Computed values

Formula  Space group  System  Theory  Workfunction [eV]
YAg8  I4/mmm  (100) surface, 8.8 Å film  HSE06  4.24